Computed values

| crystal | symmetry | system | functional | remark | result |
|---|---|---|---|---|---|
| Ti3IrRh2 | P4/mmm, tetragonal | substitutional vanadium on the titanium site (next to 8 Rh and 4 Ti), 1 in every 12 substituted | r²SCAN+D3(BJ) | doubtful | net spin moment of the cell 2.502 μB |
| delafossite YCuO2 | R-3m | Rh substituting for Cu, 14.3% Rh | DFT (r2SCAN) | doubtful: differences from other cells or methods may come from unequal k-meshes, smearings or other settings | largest spin moment on one atom 1.381 μB |
| Ga4Al2As5P | C222, orthorhombic | - | DFT (PBEsol) | - | Vickers hardness (empirical estimate) 6.521 GPa; longitudinal speed of sound in a polycrystal 5.327 km/s; transverse speed of sound in a polycrystal 3.068 km/s; elastic Debye temperature 360.5 K |
| Y4P3Se | I4/mmm, tetragonal | neutral point defect V_P (site 1 of 2), 32-atom cell, μi = μi(pure element) | DFT-LDA | doubtful: it includes the strain energy of another functional's geometry | formation energy 4.08 eV |
| IrIn3 | Cmcm, orthorhombic | neutral point defect V_In (3-fold site), 24 atoms per supercell | TM | - | density of states within about 0.4 eV of the Fermi level 0.430 states/eV per atom |
| LaAg3Sb2 | P-3m1, trigonal | - | HISS | - | computed smallest direct gap 0.895 eV |
| TiV5 | C2/m, monoclinic | - | DFT (PBEsol) | without LO-TO splitting | highest zone-center phonon frequency 250 cm-1 |
| ScNi2Al2 | P4/nmm | - | DFT (PBEsol) | - | lowest optical phonon at the zone centre (negative if imaginary) 77.26 cm⁻¹ |
| (11-20) CsRbZn2P2 surface | P-3m1, trigonal | d_slab = 4.1 Å | DFT (r2SCAN) | - | surface energy 0.35 J/m2 |
| Zr2Si2TeSe | P4mm, tetragonal | point defect As_Si, 1 in every 8 substituted | DFT (PBEsol) | doubtful: it relaxed to a cell whose proportions differ from the given one's by over 8% | substitution energy -0.01 eV |
| BaRhTeO6 | - | (11-20) film, about 8 Å thick (on the ordered crystal's own axes), with Se for the outermost O | DFT (PBEsol) | - | density of states within about 0.2 eV of the Fermi level 0.397 states/eV per atom; spin polarisation near the Fermi level 45.92 %; largest spin moment on one atom 0.226 μB |
| Ga3AlB4N8 | Cm | neutral Ga vacancy (site 1 of 2), 32-atom cell, from the pure elements | r²SCAN+rVV10 | - | formation energy 5.50 eV |
| (100) Pb2CdSeTe2 surface | C2/m, monoclinic | d_slab = 13.0 Å | DFT-LDA | - | ionization energy 4.84 eV |
| Sr2Cu3Al6 | - | (10-10) film, ~13 Å thick, indexed on the ordered crystal's axes, outermost Cu replaced by Au | hybrid DFT (HSE06) | - | work function 3.22 eV |
| TiRuRhIn | F-43m, cubic | - | DFT (r2SCAN) | - | volume 15.4 Å³/atom |
| Hg3ZnTe4 | Pc, monoclinic | - | hybrid DFT (HSE06) | - | computed band gap 0.37 eV |
| Cs2HgTe2 | Ibam, orthorhombic | - | DFT (r2SCAN) | - | volume 47.0 Å³/atom |
| Ti4AuSbN2 | P-6m2, hexagonal | point defect Sn_Sb, 1 in every 4 substituted | DFT (PBEsol) | - | density of states within about 0.4 eV of the Fermi level 0.697 states/eV per atom |
| ZrSnS2Se2 | Cm, monoclinic | point defect Ta_Sn (5-fold site), 1 in every 4 substituted | r²SCAN+SOC | doubtful: it includes the strain energy of another functional's geometry | substitution energy -1.95 eV |
| Nb2Si3C5 | P3m1, trigonal | point defect B_C (site 3 of 5), 1 in every 20 substituted | BEEF-vdW | - | substitution energy 0.91 eV |
| (100) AuCu2Zn surface | I-4m2, tetragonal | d_slab = 7.5 Å | DFT (r2SCAN) | - | density of states within about 0.2 eV of the Fermi level 0.286 states/eV per atom |
| Ca2VO4 | Pbam, orthorhombic | - | DFT (r2SCAN) | - | volume 11.9 Å³/atom |
| (110) Y5NiAu4 surface | P4/mmm, tetragonal | d_slab = 7.5 Å | HISS | - | work function 3.28 eV |
| Y3AgIn5 | P31m | neutral Y vacancy, 27-atom cell, from the pure elements | DFT (r2SCAN) | - | formation energy 2.42 eV |
| BaMg2Ag4 | I4/mmm, tetragonal | neutral point defect V_Ba, 28 atoms per supercell | DFT (r2SCAN) | - | density of states within about 0.4 eV of the Fermi level 0.346 states/eV per atom |
| (101) Cr5Al surface | P4/mmm, tetragonal | d_slab = 8.2 Å | PET-OMat-S (machine-learned potential) | - | surface energy 2.84 J/m2 |
| LN-type ZnSnO3 | - | point defect Be_Sn, 1 in every 8 substituted | DFT (PBEsol) | - | net spin moment of the cell 1.997 μB; largest spin moment on one atom 0.243 μB |
| LiAc2FeO6 | Fm-3m, cubic | neutral point defect Li_Fe, 40 atoms per supercell | DFT (r2SCAN) | not the ground state | net spin moment of the cell 5 μB; largest spin moment on one atom 2.489 μB |
| LaCuNiGe2 | P4/nmm | - | DFT (PBEsol) | - | volume 17.1 Å³/atom |
| ZrMoS2Te2 | Cm, monoclinic | - | r²SCAN+D3(BJ) | - | volume 23.6 Å³/atom |
| CdPbAsSb | Cm, monoclinic | - | hybrid DFT (HSE06) | - | density of states within about 0.4 eV of the Fermi level 0.086 states/eV per atom |
| BaAuSbSe3 | P21/m, monoclinic | - | PET-MAD-S 1.6 (machine-learned potential) | - | formation energy -0.91 eV/atom |